DFT results

ωB97M-V//r2SCAN+rVV10 run on otherwise hydrogen-covered (0001) face of 4H-SiC with bilayer steps, reaction H(g) + SiH2Cl* → SiH2* + HCl(g) (abstraction by a radical) at a surface C atom at a step's edge, a neighbouring C bears H, 2.62 nm² cell (remark: not checked against measurements; other bonds change too) finished: overall reaction energy, from separated reactants to separated products = -0.04 eV